DFT results

formula, space group, system, functional, electron affinity [eV]
CaCuCrS3(001) slab, P21/m, "outermost layer S, subsurface S and Cr, from the bulk band edges", r²SCAN, 4.4
RbInS2(111) slab, C2/c, "outermost layer In, subsurface 2 Rb, from the bulk band edges", r2SCAN+rVV10, 2.3